Calculated properties

* CoNiSi4 (P4/mmm), (101) surface, 12.3 Å film: LDA γ_surf 1.67 J/m²
* (110) RuNiGe2 surface (P4/mmm), thickness t = 4.3 Å: PBEsol γ_surf 1.05 J/m²
* CuSe2 (Pa-3), (001) surface, 6.0 Å film: PBEsol γ_surf 0.27 J/m²
* (100) InSb surface (Imm2), thickness t = 16.8 Å: PBEsol γ_surf 0.43 J/m²
* wurtzite BeTe (P63mc), (11-20) surface, 16.0 Å film: PBE γ_surf 0.37 J/m²
* Ga3As2Sb (Imm2), (010) surface, 6.2 Å film: PBEsol γ_surf 0.69 J/m²
* (11-20) NaBiS2 surface (R-3m), thickness t = 6.1 Å: optB88-vdW γ_surf 0.85 J/m²
* Ni2B (I4/mcm), (101) surface, 8.0 Å film: PET-OMat-S (machine-learned potential) γ_surf 2.27 J/m²
* (010) Fe2GeSi surface (Pmn21), thickness t = 5.5 Å: MACE-MPA-0 (machine-learned potential) γ_surf 1.93 J/m²
* (010) MnP-type CrAs surface, thickness t = 7.2 Å: PBEsol (remark: doubtful: it includes the strain energy of another functional's geometry) γ_surf 1.47 J/m²
* (010) Pd2SiGe surface (Pmc21), thickness t = 12.3 Å: LDA (remark: doubtful: it includes the strain energy of another functional's geometry) γ_surf 1.98 J/m²
* (11-20) Ni2H surface (R-3m), thickness t = 6.4 Å: PBE γ_surf 1.92 J/m²
* (100) Fe2Co surface (Fmmm), thickness t = 5.6 Å: PBEsol γ_surf 2.93 J/m²
* (001) C54 TiSi2 surface (Fddd), thickness t = 10.6 Å: PBE (remark: doubtful: it includes the strain energy of another functional's geometry) γ_surf 1.88 J/m²
* (110) B2 NiAl surface, thickness t = 12.3 Å: PBEsol (remark: doubtful: it includes the strain energy of another functional's geometry) γ_surf 1.83 J/m²
* (001) FeB-type TiSi surface, thickness t = 12.4 Å: PBEsol γ_surf 2.72 J/m²
* GeSi2C2Sn (Imm2), (100) surface, 6.2 Å film: PBEsol γ_surf 1.68 J/m²
* (010) AlBN2 surface (Cm), thickness t = 6.7 Å: PBE γ_surf 1.95 J/m²
* CdAs (Pbca), (001) surface, 4.1 Å film: PBE γ_surf 0.34 J/m²
* (11-20) TaWN2 surface (P-6m2), thickness t = 8.7 Å: LDA (remark: doubtful: it includes the strain energy of another functional's geometry) γ_surf 2.79 J/m²
* (010) Ga-I surface, thickness t = 19.1 Å: PBE (remark: doubtful: it includes the strain energy of another functional's geometry) γ_surf 0.79 J/m²; vs experiment: Ga (Cmce): mean surface energy 0.767 J/m² (283 to 293 K)
* (100) In2GaP3 surface (Imm2), thickness t = 8.0 Å: PBE+D3(BJ) (remark: doubtful: it includes the strain energy of another functional's geometry) γ_surf 0.88 J/m²
* (10-11) rhombohedral Sb surface, thickness t = 7.2 Å: PBE γ_surf 0.25 J/m²
* (001) rutile-type ZrO2 surface, thickness t = 8.2 Å: rigid-ion Morse (force field) γ_surf 3.00 J/m²; vs experiment: ZrO2 (amorphous): mean surface energy 0.7 J/m² (surface enthalpy, derived from calorimetric data)